Calculated properties

hybrid DFT (HSE06) predicts that PbSrN2 [I-42d, #122] has a ΔHf of 0.17 eV per atom.
PET-MAD-S 1.6 (machine-learned potential) gives GaCdPdBa [R3m, #160] (at the lattice parameters of BaPdInGa) (remark: without LO-TO splitting) a highest Γ-point phonon frequency of 170 cm^-1.
DFT-PBEsol predicts that VRuHfSi2 [I-4m2, #119] has a ΔHf of -0.58 eV per atom.
DFT-PBEsol predicts that MgCd2SeTe2 [Imm2, #44] has a volume per atom of 31.5 Å3/atom.
vdW-DF2 predicts that AuNa2F [R-3m, #166] (remark: doubtful: it relaxed to a cell whose proportions differ from the given one's by over 8%) has a DOS near EF (about ±0.2 eV) of 0.251 states/eV per atom and an average band velocity magnitude at EF of 5.413 10⁵ m/s.
DFT (r2SCAN) predicts that Zn4HgMg3S8 [P3m1, #156] has a minimum optical phonon frequency ω_min at the Γ point (imaginary modes negative) of 21.66 cm^-1, a Tr(κL)/3 at 300 K of 4.619 W/(m K), a lattice contribution to the thermal conductivity normal to the c axis at 300 K of 6.251 W/(m K) and a mean phonon thermal conductivity κph at 300 K, excluding phonon-isotope scattering of 4.823 W/(m K).
HISS+SOC predicts that NiTi2La [P4/mmm, #123] has a DOS near EF (about ±0.2 eV) of 0.899 states/eV per atom.
HSEsol predicts that TiZrPtS6 [P3m1] has a calculated electronic band gap of 0.76 eV.
DD-PBE0 predicts that Cs2PdBr4 [I4/mmm] has a calculated electronic band gap of 4.78 eV.
SevenNet-0 (machine-learned potential) predicts that CdHgZn2Te4 [Cm] has a shear modulus (VRH average) of 11.65 GPa, a Young's modulus (Voigt–Reuss–Hill average) of 31.67 GPa, a largest normal-mode wavenumber at the simulation cell's Brillouin-zone center of 157.4 cm^-1, a HgZnTe2–CdZnTe2 mixing energy (Cm endmembers as reference) of 0.380 meV per atom, a polycrystalline Poisson's ratio ν (Hill average) of 0.359 and a polycrystalline P-wave velocity of 2.967 km/s.
DFT (LDA) predicts that ZnHg3STe3 [R3m, #160] has a minimum optical phonon frequency ω_min at the Γ point (imaginary modes negative) of 17.49 cm^-1.
DFT-PBEsol gives hafnium zirconate [I41/a, #88] (remark: without LO-TO splitting) a highest Γ-point phonon frequency of 694 cm^-1.